| crystal | space group | case | functional | remark | result | expt. |
|---|---|---|---|---|---|---|
| MoNiCuAl | Pmmm | - | PBEsol | - | density of electronic states g(E) within roughly 0.2 eV on either side of the Fermi level 1.033 states/eV per atom; ⟨vF⟩ 2.563 10⁵ m/s | - |
| orthorhombic CN3Nb4 | Pmm2 | at 3 GPa | PBEsol | - | density of electronic states g(E) within roughly 0.2 eV on either side of the Fermi level 0.386 states/eV per atom | - |
| rhombohedral CNZr2 | R-3m | - | rSCAN | - | density of electronic states g(E) within roughly 0.2 eV on either side of the Fermi level 0.252 states/eV per atom | - |
| orthorhombic ordered Cd0.25Zn0.75 | Pmm2 | +1.6% uniaxial strain along [010] | PBEsol | - | density of electronic states g(E) within roughly 0.2 eV on either side of the Fermi level 0.286 states/eV per atom; ⟨vF⟩ 10.69 10⁵ m/s | - |
| orthorhombic HfSi3Ti2 | Cmmm | at 12 GPa | LDA | doubtful | density of electronic states g(E) within roughly 0.2 eV on either side of the Fermi level 0.455 states/eV per atom | - |
| rhombohedral AsMn2O6Sb | R3m | - | PBE | - | density of electronic states g(E) within roughly 0.2 eV on either side of the Fermi level 0.148 states/eV per atom; spin polarization P close to the Fermi level 100 %; largest atomic spin magnetic moment 3.722 μB | - |
| trigonal BInNSb | P3m1 | - | r2SCAN | - | density of electronic states g(E) within roughly 0.2 eV on either side of the Fermi level 0.116 states/eV per atom | - |
| NiFe | R-3m | - | LAK | - | density of electronic states g(E) within roughly 0.2 eV on either side of the Fermi level 0.915 states/eV per atom; ⟨vF⟩ 3.685 10⁵ m/s; spin polarization P close to the Fermi level -73.34 %; largest atomic spin magnetic moment 2.966 μB | Fe0.5Ni0.5 (alloy, Fm-3m): ordered moment 2.6 μB (for Fe, neutron diffraction and magnetometry) |
| trigonal C3Pb4Si | P3m1 | at 6 GPa | r2SCAN+rVV10 | - | density of electronic states g(E) within roughly 0.2 eV on either side of the Fermi level 0.269 states/eV per atom | - |
| ordered TiSiS2Te0.5Se1.5 | - | two-dimensional structure | PBE | - | density of electronic states g(E) within roughly 0.2 eV on either side of the Fermi level 0.267 states/eV per atom | - |
| orthorhombic AuIn8Pd | C222 | - | PBEsol | - | density of electronic states g(E) within roughly 0.2 eV on either side of the Fermi level 0.441 states/eV per atom | - |
| Se4TaW | - | two-dimensional structure | WC | - | density of electronic states g(E) within roughly 0.2 eV on either side of the Fermi level 0.560 states/eV per atom | - |
| tetragonal BaPtSi3 | I4mm | -1.5% uniaxial strain along [001] | RPBE | - | density of electronic states g(E) within roughly 0.2 eV on either side of the Fermi level 0.363 states/eV per atom; E(ε) − E(0) 1.614 meV/atom; σ (uniaxial, tension positive) -1.656 GPa | - |
| orthorhombic CGeSnTa | Pmm2 | - | LDA | - | density of electronic states g(E) within roughly 0.2 eV on either side of the Fermi level 0.583 states/eV per atom | - |
| hexagonal MoN2Ti | P-6m2 | on the lattice of HfMoN2 | WC | - | density of electronic states g(E) within roughly 0.2 eV on either side of the Fermi level 0.502 states/eV per atom; ⟨vF⟩ 3.867 10⁵ m/s | - |
| hexagonal bismuth arsenide | P6_3/mmc | - | r2SCAN+D3(BJ) | doubtful | density of electronic states g(E) within roughly 0.2 eV on either side of the Fermi level 0.283 states/eV per atom | - |
| HfTiB4 | P6/mmm | +3.6% uniaxial strain along [0001], other dimensions held | LAK | - | density of electronic states g(E) within roughly 0.2 eV on either side of the Fermi level 0.113 states/eV per atom; E(ε) − E(0) 17.27 meV/atom; σ (uniaxial, tension positive) 15.61 GPa | - |
| tetragonal B2FePd | I-4m2 | - | PBE | - | density of electronic states g(E) within roughly 0.2 eV on either side of the Fermi level 0.618 states/eV per atom; spin polarization P close to the Fermi level -63.81 %; largest atomic spin magnetic moment 0.900 μB | - |
| trigonal Pt2SnTe6 | P-3m1 | - | optB88-vdW | - | density of electronic states g(E) within roughly 0.2 eV on either side of the Fermi level 0.449 states/eV per atom | - |
| orthorhombic ordered Ta0.75Nb0.25W0.25Mo0.75 | Cmm2 | +1% biaxial strain in the (001) plane | AM05 | - | density of electronic states g(E) within roughly 0.2 eV on either side of the Fermi level 0.672 states/eV per atom; E(ε) − E(0) 3.363 meV/atom; average in-plane stress (tensile positive) 3.354 GPa | - |
| tetragonal FeMnTi2 | P4/mmm | +0.75% biaxial strain in the (001) plane | LDA | - | density of electronic states g(E) within roughly 0.2 eV on either side of the Fermi level 0.699 states/eV per atom; ⟨vF⟩ 3.571 10⁵ m/s; spin polarization P close to the Fermi level -31.17 %; largest atomic spin magnetic moment 0.597 μB | - |
| 1T'-TaTe2 | C2/m | -4.5% uniaxial strain along [100] | r2SCAN | - | density of electronic states g(E) within roughly 0.2 eV on either side of the Fermi level 0.321 states/eV per atom | - |
| orthorhombic Ag3Ge2Zn3 | Pmm2 | - | r2SCAN | - | density of electronic states g(E) within roughly 0.2 eV on either side of the Fermi level 0.299 states/eV per atom | - |
| cubic NiSbTi | F-43m | - | AM05 | - | density of electronic states g(E) within roughly 0.2 eV on either side of the Fermi level 1.227 states/eV per atom; ⟨vF⟩ 2.299 10⁵ m/s | - |